formula, system, theory, remark, tilt angle of the tails relative to the surface normal [degrees]
clean copper (100) surface, "ordered monolayer of the amine C8H19N (R-NH2 → RNH2*, R = octyl), molecular coverage 3.94 nm⁻², 1 per periodic cell", rev-vdW-DF2, this kind of calculation missed its lab check; such tilts were far too large, 49